Calculated properties

Ag2CaS4Sn [I222]; DFT (r2SCAN); stiffness coefficient c11: 92.5 GPa; stiffness coefficient c12: 21.0 GPa; stiffness coefficient c13: 29.3 GPa; stiffness coefficient c22: 66.9 GPa; stiffness coefficient c23: 20.5 GPa; stiffness coefficient c33: 28.5 GPa